tetragonal Ba₂CeMoSe₆ (barium cerium molybdenum selenide) in No. 123 was studied in LAK (remark: doubtful), where its spin polarisation near the Fermi level equals 68.35 % and its largest spin moment on one atom equals 1.855 μB.